Calculated properties

Al4Se3S in P3m1, No. 156
functional: PBE+D3(BJ)
hole mass (harmonic mean over directions): 0.463 m_e
shear modulus (Hill average): 19.07 GPa
Young's modulus (Hill average): 47.57 GPa
elastic constant C11: 97.50 GPa
elastic constant C12: 26.31 GPa

CaNdZnTaO6 in F-43m, on the lattice of SrNdZnTaO6
functional: LAK
net magnetic moment: 0.32 μB per atom

Sn2ZnO3 in P4/nmm, at 0.5 GPa
functional: r2SCAN+D3(BJ)
lattice constant a: 3.856 Å
lattice constant c: 13.36 Å
density: 5.862 g/cm³
mean distance to the nearest neighbour: 2.148 Å
shortest distance from Zn to its first shell of neighbours: 1.980 Å
longest distance from Zn to its first shell of neighbours: 1.980 Å

BaMnSn2 in I4/mmm, No. 139
functional: RPBE
density of states within about 0.2 eV of the Fermi level: 0.793 states/eV per atom
largest spin moment on one atom: 3.768 μB

ScInN2 in P4/mmm, No. 123
functional: SevenNet-l3i5+D3(BJ) (machine-learned potential)
formation energy: -0.94 eV per atom

Ru4Cu3Al3 in C2/m, No. 12, +3% biaxial strain in the (001) plane, other dimensions held
functional: r2SCAN
density of states within about 0.2 eV of the Fermi level: 0.808 states/eV per atom
energy relative to the unstrained cell: 28.20 meV/atom
mean in-plane stress, positive in tension: 10.85 GPa

ramsdellite MnO2 in Pnma
functional: PBE+U
net magnetic moment: 0.00 μB per atom

TaNb3P4 in Imm2, No. 44
functional: r2SCAN
density: 7.600 g/cm³
mean distance to the nearest neighbour: 2.538 Å
lattice constant a: 3.328 Å
lattice constant b: 13.29 Å
lattice constant c: 5.766 Å
mean distance from the P site to its 6 nearest neighbours: 2.540 Å

MnP-type PtSi
functional: MACE-MPA-0 (machine-learned potential)
energy relative to the P213 structure: -226.6 meV/atom

CaY2Ge2 in P4/mbm, No. 127
functional: PBE
calculated band gap: 0.00 eV

MoSe2, sheet
functional: HSE06@PBE
calculated smallest direct gap: 1.977 eV

W3Pt in Pm-3m, No. 221, on the lattice of Ni3Pt
functional: PBE
elastic constant C44: 455.9 GPa
Poisson's ratio (Hill average): 0.344
longitudinal speed of sound in a polycrystal: 6.933 km/s
transverse speed of sound in a polycrystal: 3.385 km/s
elastic Debye temperature: 491.8 K